DFT results

| Formula | Space group | Method | Result |
|---|---|---|---|
| Sr$_7$Ca$_2$Al$_3$O$_{12}$F$_3$ | #1 | r2SCAN | d$_{NN}$(Al–O) 1.76 Å; d$_{NN}$(Ca–O) 2.32 Å; d$_{NN}$(Ca–F) 2.42 Å; d$_{NN}$(Sr–O) 2.42 Å; d$_{NN}$(Sr–F) 2.45 Å |
| C$_{14}$H$_{13}$AgClN$_5$O$_4$ | #11 | r2SCAN+rVV10 | d$_{NN}$(C–H) 1.08 Å; d$_{NN}$(C–N) 1.16 Å; first-neighbor distance r(C–C) 1.38 Å; d$_{NN}$(O–Cl) 1.44 Å; d$_{NN}$(Ag–N) 2.15 Å |
| CsCe$_2$(PO$_4$)$_3$ | #167 | r2SCAN | d$_{NN}$(P–O) 1.54 Å; d$_{NN}$(Ce–O) 2.24 Å; d$_{NN}$(Cs–O) 3.17 Å |
| RbTl2UI6 | #146 | r2SCAN+U | d$_{NN}$(U–I) 3.15 Å; d$_{NN}$(Tl–I) 3.47 Å; d$_{NN}$(Rb–I) 3.61 Å |